Computed values

Formula; Symmetry; Method; Remark; Formation energy per atom [eV per atom]
HgGeTe; C2/m; AM05; doubtful: it includes the strain energy of another functional's geometry; 0.02
Ti5V; Amm2; vdW-DF-C09; doubtful: it includes the strain energy of another functional's geometry; 0.07
Fe2TlS2; I4/mmm; PET-OMat-S (machine-learned potential); -; -0.41
cesium lithium zinc sulfide CsLiZnS₂; I4̄m2; RPA@r2SCAN; doubtful: it includes the strain energy of another functional's geometry; -1.44
Cd₂Sn₂S₃Se; R3̄m; r²SCAN; -; -0.54
Mg₄La₄Al₃CdIn₄; P4̄3m; r²SCAN; -; -0.34
NbTaIr₆ intermetallic; P6̄m2; PET-OMAD-S (machine-learned potential); -; -0.66
CaPbAg₄Ge₂S₈; P222; PET-OMAD-S (machine-learned potential); -; -0.51
potassium cadmium mercury phosphide KCd₂Hg₂P₃; R3̄m; SCAN+rVV10; doubtful: it includes the strain energy of another functional's geometry; -0.15
InAl₄P₄As; Imm2; r²SCAN; -; -0.64
calcium molybdenum tungsten oxide Ca₆MoW₃O₁₈; R3; r²SCAN; -; -2.89
RbSnBi intermetallic; P6₃mc; LDA; -; -0.34
C10H24N2O4; C2/m; HSE06+D3(BJ); doubtful: it includes the strain energy of another functional's geometry; -0.44
Ta₂NbW₅ intermetallic; Cmmm; r2SCAN+SOC; -; -0.08
famatinite-type In₃GaAs₄; -; PET-OMat-S (machine-learned potential); -; -0.25
In₃AlAs₂Sb₂; P4̄m2; vdW-DF-cx; doubtful: it includes the strain energy of another functional's geometry; -0.12
CsZn₄N₂As; P4/mmm; HSE06; doubtful: it includes the strain energy of another functional's geometry; 0.06
GaAlBi₂ intermetallic; P6₃mc; rev-vdW-DF2; -; 0.21
Zn4Mg3Se3Te4; R3m; PET-MAD-S 1.6 (machine-learned potential); -; -0.87
osmium selenide OsSe₄; C2/m; PBEsol; -; -0.05
chromium selenide Cr₃Se₄; P1̄; PBEsol; -; -0.46
RuCo7; P-6m2; SevenNet-l3i5 (machine-learned potential); -; 0.07
MnIr₂Sn₄ intermetallic; R3̄m; PBEsol; not the ground state; -0.07
Ti₄Se₃Te₅; Cm; r2SCAN+rVV10; -; -0.89